DFT results

r2SCAN predicts that Ta diffusion along the coincident-site Mo(110)/Si₃N₄(0001) heterointerface (β-Si₃N₄) (15:2 heterointerface supercell, azimuthal angle 19.5°, misfit strain of 3.6% and 1.5% accommodated in Si₃N₄) (remark: this method missed its lab check; an idealized interface) has a Ta–V pair migration energy along [1̄11] (Mo sites) of 3.28 eV, a Ta–V pair migration energy along [11̄2] (Mo sites) of 3.28 eV, an activation energy for migration of the Ta interstitial or interstitialcy along [1̄11] of 4.97 eV and an activation energy for migration of the Ta interstitial or interstitialcy along [11̄2] of 4.69 eV.